Simulation summary

- reaction of Sn(CH3)2(NH2)2 with NH3 to form Sn(CH3)(NH2)3 and CH4 in the gas phase: ωB97X-D3(BJ) length of the newly formed Sn–N bond in the first product 2.02 angstrom, Mayer bond index for the Sn-N bond formed in the first product 0.97, Hirshfeld charge of Sn in the first product 0.64 e, length of the newly formed H–C bond in the second product 1.10 angstrom, MBO of the newly formed H–C bond in product 2 1.00